* am-Al2O3 with a surface OH concentration of 7.2 per nm², F atom (bonded to Ti; one of 3 alike) of intact adsorbed TiF4, θ = 0.90 nm⁻²: r2SCAN on r2SCAN+rVV10 geometries (remark: one small patch, and a learned potential made the glass; the surface is metastable, as it has a lower form; partly dissociated, with a bond stretched by over 18%; a bond of the surface opens) Bader charge of F (ground state) -0.64 e, Bader charge of F (with the core hole, counting its charge) 0.03 e, adsorbate's gain of Bader electrons with the core hole (which overstates the charge transfer) 0.19, range of the initial-state F 1s shifts over the like atoms (highest less lowest) 0.30 eV